monoclinic Hf₃ZrGe₄ (Cm) by rev-vdW-DF2 (remark: doubtful: it includes the strain energy of another functional's geometry) → mixing energy relative to ZrGe and HfGe in the Cmcm structure 0.146 meV atom⁻¹